Simulation summary

Q: What does rVV10 give for Cu2VS4 (P-42m, #111)?
A: The volume is 21 Å³ per atom.

Q: What does r2SCAN+rVV10 give for HfTaNbRu3 (P4mm, #99)?
A: The volume is 16 Å³ per atom.